Simulation summary

compound, space group, case, theory, remark, result, measured
tetragonal Li1 O4 Rb1 W1, "I4̄, no. 82", "(1 0 0) surface plane, 8.6 Å film", r2SCAN+D3(BJ), -, ionization potential 7.35 eV, -
tetragonal Cu3 Ge1, "I4/mmm, no. 139", "(1 0 0) surface plane, 3.7 Å film", DFT-PBEsol, -, work function 4.41 eV, "Cu3 Ge1 (ε1, orthorhombic, Pmmn): work function 4.47 eV (film, epitaxial on c-plane sapphire, average, calibrated against HOPG, KPFM)"
orthorhombic Ag1 La1 S1 Sr1 Te2, "Cmcm, no. 63", "(0 1 0) surface plane, 21.6 Å film", WC, -, ionization potential 3.65 eV, -
Ga1 Sb1 Se2 Te1, -, "As substituting for Se (2-fold site) in a sheet, 1 in 8", DFT (LDA), -, calculated gap between filled and empty levels 0.000 eV, -
monoclinic Hg1 S4 Se1 Zn4, "Cm, no. 8", "neutral S monovacancy (site 1 of 4), 30-atom cell", DFT-HSE06, -, calculated widest gap near the Fermi level 2.005 eV; calculated gap between filled and empty levels 2.005 eV, -
tetragonal Hf4 Mo3 Nb4 Ta1, "I4mm, no. 107", -, TM, -, density of states within about 0.4 eV of the Fermi level 1.252 states/eV per atom, -
PbTe, P63/mmc, "(11-20) surface, 6.7 Å film", DFT-r2SCAN, -, mean distance to the nearest neighbour 3.182 Å; distance between the film's outermost nuclei 4.282 Å; shortest distance between two atoms 3.151 Å, -
trigonal In5 Pt1 Y3, "P31m, no. 157", -, DFT-PBEsol, -, density of states within about 0.4 eV of the Fermi level 0.321 states/eV per atom, -
monoclinic Al3 Ga1 In1 O8, "Cm, no. 8", -, DFT-r2SCAN, doubtful: the cell and its end members may not have kept one structure, energy of mixing from Ga2Al3O8 and In2Al3O8 in the C2/m structure 48.14 meV/atom, -
cubic In3 Na1, "Pm3̄m, no. 221", -, DFT-r2SCAN, doubtful, density of states within about 0.4 eV of the Fermi level 0.374 states/eV per atom, -
tetragonal Ga2 Po1 Se4, "I4/m, no. 87", "(1 0 0) surface plane, 11.3 Å film", DFT-r2SCAN, -, ionization potential 5.84 eV, -
triclinic Hg2 Mg1 S1 Se1 Te1, "P1, no. 1", -, DFT-PBEsol, -, volume 28.5 Å³ per atom, -